Computed values

formula	symmetry	system	method	remark	result
NiAs-type NiBi	P63/mmc	(0001) top surface, current in that plane and perpendicular to [11-20], single crystal with fully diffuse surfaces	r²SCAN + a Boltzmann size-effect model	not checked against measurements; its bulk resistivity comes from a calculation that missed its lab check	square-wire resistivity at 295 K (5 nm wide) 28.0 μΩ cm; square-wire resistivity at 295 K (10 nm wide) 18.7 μΩ cm; square-wire resistivity at 295 K (20 nm wide) 13.9 μΩ cm
lithium–cobalt neutral-atom pair in isolation	-	lowest-energy electronic solution found, vs. two non-interacting atoms	scalar-relativistic MP2	not checked against measurements; less sure, as one determinant describes the pair poorly	interaction energy (1.2 Å apart) 5.211 eV